Calculations on Y3PtAu2In3 (P-62m) with r²SCAN yield a L* (CIELAB colour) of 77, an a* value of 2, a CIE 1976 b* coordinate of 3 and a chroma (C*$_{ab}$) of 4. Calculations on Hf$_2$ZrCu$_4$Ge$_4$ (Immm, no. 71) with r²SCAN yield a L* (CIELAB colour) of 76, an a* value of -1, a CIE 1976 b* coordinate of -2 and a chroma (C*$_{ab}$) of 2. With r²SCAN, we obtain for La$_4$Rh$_3$ (I$\bar{4}$3d, no. 220) a L* (CIELAB colour) of 79, an a* value of -1, a CIE 1976 b* coordinate of 1 and a chroma (C*$_{ab}$) of 1. Calculations on ordered TiGe$_{1.5}$Si$_{0.5}$ (C222$_1$, no. 20) with r²SCAN yield a L* (CIELAB colour) of 76, an a* value of 2, a CIE 1976 b* coordinate of -2 and a chroma (C*$_{ab}$) of 3. With r²SCAN, we obtain for Zr$_3$PdPt$_2$ZnAl$_2$ (Amm2, no. 38) a L* (CIELAB colour) of 81, an a* value of -1, a CIE 1976 b* coordinate of 5 and a chroma (C*$_{ab}$) of 5. Calculations on Mg$_2$Pd$_3$Hg (Cmmm, no. 65) with r²SCAN yield a L* (CIELAB colour) of 81, an a* value of 3, a CIE 1976 b* coordinate of 7 and a chroma (C*$_{ab}$) of 8. With r²SCAN, we obtain for Ti$_4$C$_2$S (Cmcm, no. 63) a L* (CIELAB colour) of 75, an a* value of 2, a CIE 1976 b* coordinate of 4 and a chroma (C*$_{ab}$) of 5. With r²SCAN, we obtain for Cu$_2$Au$_4$Zn (I4/mmm, no. 139) a L* (CIELAB colour) of 87, an a* value of 1, a CIE 1976 b* coordinate of 9 and a chroma (C*$_{ab}$) of 10.